Calculated properties

| Crystal | Space group | Case | Theory | Remark | Average electron effective mass [m_0] |
|---|---|---|---|---|---|
| GaSBr | No. 59 | in the CrSBr lattice | rev-vdW-DF2 | - | 0.63 |
| WMo₃S₈ | No. 25 | biaxially strained by +1% in the (010) plane | GFN1-xTB (tight binding) | doubtful: it relaxed to a cell whose proportions differ from the given one's by over 8% | 0.80 |
| Zn2Sc2O5 | P63/mmc | - | revPBE | doubtful | 0.35 |
| BaPbTi2O6 | Pmm2 | - | PBEsol | doubtful | 0.68 |
| Zn2STe | R3m | +1.6% biaxial strain in the (0001) plane | PBE+D3 | - | 0.11 |
| ZnPbO₂ | No. 99 | -3% uniaxial deformation along [100], cell otherwise fixed | LDA | - | 0.50 |
| ScAlO3 | R3c | - | PBE | doubtful | 2.80 |
| Mn2SeSO8 | Amm2 | +2% biaxial strain in the (001) plane, other dimensions held | r2SCAN | - | 0.54 |
| MgHf2O5 | Cmcm | +2.25% uniaxial strain along [001], other dimensions held | PBEsol | - | 0.46 |
| tetragonal YOCl | P4/nmm | +1.5% biaxial strain in the (001) plane | PBEsol | - | 0.64 |
| GaBP₂ | No. 115 | - | r2SCAN | - | 0.36 |
| wurtzite boron nitride | - | biaxially strained by +1.5% in the (0001) plane | WC | - | 0.42 |
| ScInN₂ | No. 31 | uniaxially strained by +2.4% along [001] | LDA | - | 0.36 |
| NaYZr2O6 | Pmm2 | - | PBEsol | - | 0.51 |
| Zn₂MgWO₆ | No. 87 | - | PBE | - | 0.31 |
| Ba₂CaSn₃O₉ | No. 123 | in the Ba₂CaTi₃O₉ lattice | PBE | - | 0.24 |